First-principles data

Compound & Symmetry & Case & Theory & Remark & Result \\
\hline
Ag$_5$PS$_4$Cl$_2$ & Amm2, orthorhombic & +0.8% biaxial strain in the (010) plane & DFT (PBE) & without LO-TO splitting & highest-frequency Γ mode without LO–TO splitting 482 cm-1 \\
In$_4$AlGaSe$_3$S$_3$ & Cm, monoclinic & -2% biaxial strain in the (001) plane & PBE+D3(BJ) & - & conduction-band effective mass 0.26 m₀ \\
W$_2$Mo$_2$Se$_5$Te$_3$ & P3m1, trigonal & +1.2% shear strain between [11-20] and [1-100] & PET-OMat-S+D3(BJ) (machine-learned potential) & - & strain energy 0.528 meV atom⁻¹; σ$_{shear}$ 0.671 GPa \\
As$_2$Se$_3$ & - & two-dimensional crystal, +2.4% uniaxial strain along a shortest lattice vector, other dimensions held & WC & - & electron affinity (EA) 4.71 eV \\